DFT results

Crystal & Space group & Case & Functional & Mean density of states in a window of roughly ±0.2 eV centred on E_F [states/eV per atom] \\
\hline
GaZn₄Cu₅ & P4/mmm & in the Cu₅Zn₄Sn lattice & DFT-PBEsol & 0.256 \\
SnV₃C & Cmcm & - & vdW-DF-C09 & 0.786 \\